DFT results

Formula & Symmetry & Case & Method & Calculated smallest direct gap [eV] & observed \\
\hline
orthorhombic AlBN2 & Amm2, no. 38 & - & vdW-DF-C09 & 3.104 & - \\
cubic Ga2Si2O7 & Fd-3m, no. 227 & 6 GPa & DFT (r2SCAN) & 3.076 & - \\
orthorhombic WGeO4 & Pnna, no. 52 & - & revPBE & 1.270 & - \\
tetragonal Na2Mg2CS & P4mm, no. 99 & - & GW (G0W0@LDA) & 1.491 & - \\
15R-SiC & - & uniaxial strain ε = +1% along [0001] & WC & 3.172 & unstrained SiC (3C, F-43m): smallest direct gap 6.0 eV (298 K) \\
SnGeSeTe & - & free-standing 2D crystal, uniaxial Δa/a0 = +3% at fixed transverse dimensions, with a the shortest lattice vector & DFT (LDA) & 0.851 & - \\
monoclinic Sn3GeSi2N8 & Pm, no. 6 & 2 GPa & HSE06@PBE & 2.622 & - \\
monoclinic Ge4SSe2Te & Pm, no. 6 & (001) in-plane biaxial strain of -1% & PBE0@PBE & 1.712 & - \\
cubic ScNiSb & F-43m, no. 216 & same cell size and shape as YNiSb & DFT-PBE & 1.066 & - \\
sinoite (Si2N2O) & - & (001) in-plane biaxial strain of -2.4% & DFT (r2SCAN) & 5.862 & - \\
NaCa2Ta3O10 & P4/mmm & - & DFT (r2SCAN) & 3.066 & - \\
rhombohedral K6OBr4 & R-3c, no. 167 & - & HSE06@PBE & 3.247 & - \\
1T-HfS2 & P-3m1, no. 164 & +2% [11-20] uniaxial strain, lateral dimensions fixed & PBE+D3(BJ) & 1.748 & - \\
rhombohedral ZnS & R3m, no. 160 & 12 GPa & PBE+D3(BJ) & 2.782 & ZnS (sphalerite, F-43m) at ambient pressure: band gap 3.6 eV (at Γ) \\
monoclinic In2YAlN4 & Pm, no. 6 & - & PBE0@PBE & 2.617 & - \\
LiBiTi2O6 & Pmm2 & +2.4% uniaxial strain along [100] & HSE03 & 4.377 & - \\